Within DD-PBE0 on HSE06 geometries, N(O)–N(O) in baddeleyite (O2Zr) (charge +1, spin 1/2, on the O site with 3 Zr at a mean 2.09 Å and the O site with 3 Zr at a mean 2.09 Å, about C1 symmetry, nucleus: Zr with 5 O at 2.10 to 2.19 Å and 2 N at 2.11 to 2.21 Å, 2.11 Å from the atom with the most spin) (remark: the isotropic part lacks core polarization) is found to have a b(⁹¹Zr) (axial hf coupling, A∥ = a + 2b) of -1.61 MHz.